Simulation summary

monoclinic CoRuP2(001) surface (P21/m, #11) (5.8 Å thin film) was studied in PBEsol, where its work function Φ equals 5.23 eV.
tetragonal HfRuPtSi2(100) surface (I-4m2, #119) (5.9 Å thin film) was studied in WC, where its work function Φ equals 4.55 eV.
Within PBEsol, θ-CuGa2(001) surface (5.8 Å thin film) (remark: doubtful) is found to have a work function Φ of 4.52 eV.
A slab cut parallel to the (11-20) plane of TaMo2C (thickness: approx. 8 Å, indexing: ordered cell, substitution: Cr for outermost Mo) was studied in r2SCAN (remark: doubtful: this method may have relaxed the cell to another structure than the given one), where its work function Φ equals 3.76 eV.
trigonal Sr2CaAg3(11-20) surface (P-3m1, #164) (8.0 Å thin film) was studied in HSE06, where its work function Φ equals 2.61 eV.
The (001) surface of UTcC2 (Pnma) (11.0 Å film) was studied in rVV10+SOC, where its work function Φ equals 4.85 eV.
A slab cut parallel to the (101) plane of Mg2PdSn2 (thickness: approx. 9 Å, indexing: ordered cell, substitution: Cd for outermost Mg) was studied in r2SCAN, where its work function Φ equals 3.96 eV.
Within PBEsol, cubic PdSbF6(001) surface (Fm-3m, #225) (8.3 Å thin film) is found to have a work function Φ of 6.68 eV.
tetragonal IrRh4Al5(110) surface (P4/mmm, #123) (8.4 Å thin film) was studied in HSE06, where its work function Φ equals 4.88 eV.
tetragonal ZrW4Mo5(110) surface (P4/mmm, #123) (4.5 Å thin film) was studied in PBEsol, where its work function Φ equals 4.50 eV.
A sheet of Ti2Mo3S10 (Cm) (2 layers) was studied in rVV10, where its work function Φ equals 6.18 eV.
Experiment gives TiSi2 (Fddd) a work function of 3.95 eV. C40 titanium disilicide(11-20) surface (P6222, #180) (3.9 Å thin film) was studied in r2SCAN, where its work function Φ equals 3.79 eV.
Within r2SCAN, tetragonal MgY2Cu2(100) surface (P4/mbm, #127) (7.6 Å thin film) is found to have a work function Φ of 3.31 eV.
Within PBEsol, a slab cut parallel to the (11-20) plane of LaYO2 (thickness: approx. 13 Å, indexing: ordered cell, substitution: Lu for outermost La) is found to have a work function Φ of 2.62 eV.
Within HISS+SOC, tetragonal Ru2RhAl3(110) surface (P4/mmm, #123) (6.3 Å thin film) is found to have a work function Φ of 4.88 eV.
Within r2SCAN, the (110) surface of Cu2HgSiSe2Te2 (Fmm2) (14.8 Å film) is found to have a work function Φ of 5.43 eV.
Within MS-PBEl, tetragonal Ti4TaAl5(101) surface (P4/mmm, #123) (8.3 Å thin film) is found to have a work function Φ of 3.61 eV.
tetragonal Ta2WMo(110) surface (P4/mmm, #123) (6.8 Å thin film) was studied in PBEsol, where its work function Φ equals 4.81 eV.
Within r2SCAN, tetragonal SrRhCoAs2(100) surface (I-4m2, #119) (5.9 Å thin film) is found to have a work function Φ of 4.02 eV.
rhombohedral Co5Cu2(11-20) surface (R-3m, #166) (6.2 Å thin film) was studied in LDA, where its work function Φ equals 4.54 eV.
The (10-10) surface of Zr3RuRh2 (P-3m1) (15.9 Å film) was studied in LDA, where its work function Φ equals 3.94 eV.
tetragonal MoRh(110) surface (P4/mmm, #123) (11.5 Å thin film) was studied in r2SCAN, where its work function Φ equals 4.47 eV.
tetragonal Ta2MoMn(110) surface (P4/mmm, #123) (8.8 Å thin film) was studied in PBEsol, where its work function Φ equals 4.66 eV.
hafnium lead carbide MAX phase(11-20) surface (6.7 Å thin film) was studied in rev-vdW-DF2, where its work function Φ equals 3.75 eV.